Computed values

Compound, System, Method, Remark, Result
Si30C10O55H30 model of organosilicate glass (SiCOH) with a methyl-to-silicon ratio of 1:3, one Kr atom, rev-vdW-DF2 on r2SCAN+rVV10 geometries, not checked against measurements; the glass is a bond-switching model, "overall permeation barrier along the optimal minimum-energy path (MEP) through the glass, referenced to the isolated gas species (5-cell median) 0.72 eV; median of ETS − E_min for diffusion over 5 cells (TS: highest point of the easiest path through the glass, min: lowest-energy site) 1.01 eV"
a-SiBCN containing 8 at.% H (Si28B24N54C8H10 cell), "one Kr atom, at the bottleneck of one cell, ring of 4 Si, 3 B and 7 N atoms, centered 1.6 Å from the nearest atom of the unperturbed glass, shortest contact Kr–B 2.17 Å", PBE0-D3(BJ) on r2SCAN+rVV10 geometries, not checked against measurements; the glass is a bond-switching model, Ea for permeation (highest transition state on the easiest route through the glass vs. the free gas) 5.55 eV; migration energy Em (deepest site to the peak of the lowest-barrier path across the glass) 5.61 eV
sp²-bonded a-BN, "one H2 molecule, at one supercell's bottleneck, ringed by 9 B and 9 N atoms and centred 2.15 Å from the nearest atom of the empty host, with a closest H–N contact of 1.96 Å", PBE0-D3(BJ) on r2SCAN+rVV10 geometries, "not checked against measurements; the glass is a bond-switching model; for the intact gas, which may also react with the glass", Ea for permeation (highest transition state on the easiest route through the glass vs. the free gas) 0.39 eV; migration energy Em (deepest site to the peak of the lowest-barrier path across the glass) 0.55 eV
low-density amorphous SiO2 network, "one Kr atom, at one supercell's bottleneck, ringed by 9 Si and 9 O atoms and centred 2.58 Å from the nearest atom of the empty host, with a closest Kr–O contact of 2.88 Å", r2SCAN on r2SCAN+rVV10 geometries, not checked against measurements; the glass is a bond-switching model, Ea for permeation (highest transition state on the easiest route through the glass vs. the free gas) 0.41 eV; migration energy Em (deepest site to the peak of the lowest-barrier path across the glass) 0.50 eV
amorphous Si4O5N2, "one NO molecule, at one cell's bottleneck, in a ring of 7 Si, 2 N and 5 O atoms, centred 1.81 Å from the nearest atom of the undisturbed glass, closest contact N to O 2.17 Å", r2SCAN on r2SCAN+rVV10 geometries, not checked against measurements; a learned potential made the glass; the search can miss sites where the gas takes an electron or reacts, Ea for permeation (highest transition state on the easiest route through the glass vs. the free gas) 2.34 eV; migration energy Em (deepest site to the peak of the lowest-barrier path across the glass) 2.38 eV
amorphous silicon oxycarbide with 9% C and no H (modelled as Si42C10O64), "one Ne atom, at one cell's bottleneck, in a ring of 9 Si and 9 O atoms, centred 2.44 Å from the nearest atom of the undisturbed glass, closest contact Ne to O 2.49 Å", PBE0-D3(BJ) on r2SCAN+rVV10 geometries, not checked against measurements; the glass is a bond-switching model, Ea for permeation (highest transition state on the easiest route through the glass vs. the free gas) 0.11 eV; migration energy Em (deepest site to the peak of the lowest-barrier path across the glass) 0.19 eV
amorphous hydrogenated silicon with 10 at.% hydrogen content (simulated as H12Si108), "one H2O molecule, bottleneck of one simulation cell, 8-membered Si ring, centred 1.77 Å from the closest atom of the pristine glass, closest contact O···Si 1.91 Å", r2SCAN+rVV10, "not checked against measurements; a learned potential made the glass; bonds of the glass change; for the intact gas, which may also react with the glass; a lower path may be missing", Ea for permeation (highest transition state on the easiest route through the glass vs. the free gas) 2.60 eV; migration energy Em (deepest site to the peak of the lowest-barrier path across the glass) 3.23 eV; zero-point vibrational energy correction to the permeation barrier height 0.04 eV
OSG network (SiCOH) of composition Si22C22O33H66 with as many CH3 groups as silicon atoms, "one H2 molecule, closest guest–host pair H···H at 2.20 Å, in one cell's bottleneck centred 1.74 Å from the nearest atom of the glass without the guest", PBE0-D3(BJ) on r2SCAN+rVV10 geometries, not checked against measurements; the glass is a bond-switching model, Ea for permeation (highest transition state on the easiest route through the glass vs. the free gas) 0.03 eV; migration energy Em (deepest site to the peak of the lowest-barrier path across the glass) 0.15 eV
phosphosilicate glass with one P to eight Si (modelled as Si32P4O74), "one NO molecule, at one cell's bottleneck, in a ring of 9 Si, 1 P and 10 O atoms, centred 2.25 Å from the nearest atom of the undisturbed glass, closest contact N to O 2.37 Å", r2SCAN on r2SCAN+rVV10 geometries, not checked against measurements; the glass is a bond-switching model; the search can miss sites where the gas takes an electron or reacts, Ea for permeation (highest transition state on the easiest route through the glass vs. the free gas) 0.75 eV; migration energy Em (deepest site to the peak of the lowest-barrier path across the glass) 0.83 eV
hydrogenated amorphous carbon with 36 atomic percent hydrogen (simulated as C96H54), "one H2 molecule, closest guest–host pair H···H at 1.81 Å, in one cell's bottleneck centred 1.87 Å from the nearest atom of the glass without the guest", rev-vdW-DF2 on r2SCAN+rVV10 geometries, the same calculation in r2SCAN+rVV10 missed its lab check on average over such films; the glass is a bond-switching model, Ea for permeation (highest transition state on the easiest route through the glass vs. the free gas) 0.38 eV; migration energy Em (deepest site to the peak of the lowest-barrier path across the glass) 0.55 eV
Si44N62H26 model of a-SiN:H with 20% hydrogen content, "one N2 molecule, permeation bottleneck of one glass cell, within a ring comprising 7 silicon and 7 nitrogen atoms, nearest atom of the undisturbed matrix 1.82 Å from the centre, shortest contact 2.21 Å, N to H", PBE0-D3(BJ) on r2SCAN+rVV10 geometries, "not checked against measurements; the glass is a bond-switching model; for the intact gas, which may also react with the glass", Ea for permeation (highest transition state on the easiest route through the glass vs. the free gas) 2.83 eV; migration energy Em (deepest site to the peak of the lowest-barrier path across the glass) 2.46 eV
amorphous hydrogenated silicon carbonitride (a-SiCN:H) containing 39 at.% hydrogen (Si36N22C28H54 model), "one Ne atom, at the bottleneck of one simulation cell, in a ring of 13 Si, 10 C and 3 N atoms, centered 2 Å from the nearest atom of the unperturbed glass, shortest contact Ne–H 2.12 Å", PBE0-D3(BJ) on r2SCAN+rVV10 geometries, not checked against measurements; the glass is a bond-switching model, Ea for permeation (highest transition state on the easiest route through the glass vs. the free gas) 0.22 eV; migration energy Em (deepest site to the peak of the lowest-barrier path across the glass) 0.29 eV
organosilicate glass (SiCOH) with 25% of its bridges as Si-CH2-Si (Si32C16O48H32 model), "one N2 molecule, at the bottleneck of one simulation cell, in a ring of 8 Si, 2 C and 6 O atoms, centered 1.65 Å from the nearest atom of the unperturbed glass, shortest contact N–H 2.45 Å", r2SCAN+rVV10, not checked against measurements; the glass is a bond-switching model, Ea for permeation (highest transition state on the easiest route through the glass vs. the free gas) 0.53 eV; migration energy Em (deepest site to the peak of the lowest-barrier path across the glass) 0.79 eV; zero-point vibrational energy correction to the permeation barrier height 0.04 eV
amorphous Si3N4, "one Ne atom, at one cell's bottleneck, in a ring of 6 Si and 6 N atoms, centred 1.69 Å from the nearest atom of the undisturbed glass, closest contact Ne to N 2.15 Å", PBE0-D3(BJ) on r2SCAN+rVV10 geometries, "not checked against measurements; a learned potential made the glass; bonds of the glass change; the top is approximate, as no saddle converged", Ea for permeation (highest transition state on the easiest route through the glass vs. the free gas) 4.51 eV; migration energy Em (deepest site to the peak of the lowest-barrier path across the glass) 4.24 eV
amorphous TiO2 network, "one He atom, at one supercell's bottleneck, ringed by 5 Ti and 5 O atoms and centred 1.73 Å from the nearest atom of the empty host, with a closest He–O contact of 2.04 Å", r2SCAN on r2SCAN+rVV10 geometries, not checked against measurements; a learned potential made the glass, Ea for permeation (highest transition state on the easiest route through the glass vs. the free gas) 1.31 eV; migration energy Em (deepest site to the peak of the lowest-barrier path across the glass) 1.13 eV
amorphous Al3O3N, "one He atom, at one cell's bottleneck, in a ring of 4 Al, 1 N and 3 O atoms, centred 1.7 Å from the nearest atom of the undisturbed glass, closest contact He to Al 1.87 Å", PBE0-D3(BJ) on r2SCAN+rVV10 geometries, not checked against measurements; a learned potential made the glass, Ea for permeation (highest transition state on the easiest route through the glass vs. the free gas) 1.83 eV; migration energy Em (deepest site to the peak of the lowest-barrier path across the glass) 1.51 eV